First-principles data

TASK gives an O vacancy with added 2 H near the interface of nitrided SiO2 on the polar faces of 4H-SiC (0.9 Å into the amorphous SiO2 from interface 1, the Si face, (0001), of 4H-SiC against nitrided SiO2) (remark: one site in one model; one charge is only metastable; the passivant doesn't stay bonded at the defect; the same calculation in HSE06 missed its lab check) a (+4/+3) charge transition level above the VBM of 4H-SiC of -0.70 eV, a (+4/+2) charge transition level above the VBM of 4H-SiC of -2.00 eV and a (+3/+2) charge transition level above the VBM of 4H-SiC of -3.30 eV.